{"compound": "Li2Ni3Co3TiO9", "space_group": "P31m, trigonal", "method": "r²SCAN", "maximum local moment m_max [μ_B]": 2.51, "saturation magnetization [T]": 0.22, "energy advantage of parallel spin alignment over the best alternative arrangement [meV per magnetic atom]": -73}